{"compound": "thermal ALD of MoSi2 on Si-terminated hexagonal MoSi2(10-11) from Mo(PF3)6, then SiHCl3, then H2", "system": "doses: 10 Pa for 2 s then 100 Pa for 10 s then 100 Pa for 10 s, with 5 s purges", "method": "a mean-field microkinetic model on RPBE//rev-vdW-DF2 (worse than guessing on published processes)", "remark": "this model missed its lab check; some by-products' volatility is assumed; no growth of MoSi2; that may be false, as this functional puts deposition too far uphill", "net Mo gain per ALD cycle at a substrate temperature of 400 °C [atoms/nm²]": 0.00, "net Si gain per ALD cycle at a substrate temperature of 400 °C [atoms/nm²]": 0.00}
{"compound": "thermal ALD of Mo on Mo(110) from MoCp2Cl2, then O3, then H2", "system": "doses: 10 Pa for 2 s then 100 Pa for 10 s then 100 Pa for 10 s, with 5 s purges", "method": "a mean-field microkinetic model on rev-vdW-DF2 (worse than guessing on published processes)", "remark": "this model missed its lab check; the precursor already loosens a ligand as it lands; the model has no sink for the precursor's carbon, so any that stays limits growth; saturation is unsure, as dense layers rebuild the surface; no growth of Mo, with solid MoO2 favoured; that may be false, as this functional puts deposition too far uphill", "net Mo gain per ALD cycle at a substrate temperature of 300 °C [atoms/nm²]": 0.00, "net Mo gain per ALD cycle at a substrate temperature of 400 °C [atoms/nm²]": 0.00}